Computed values

r2SCAN + SOC run on AlRb3Se3 [C2/m] finished: valence spin splitting = 0.00 meV, valence spin splitting coefficient α = 0.00 eV Å, conduction spin splitting = 0.00 meV, conduction spin splitting coefficient α = 0.00 eV Å
r2SCAN + SOC run on Rb2SbOF5 [I4mm] finished: valence spin splitting = 0.00 meV, conduction spin splitting = 0.00 meV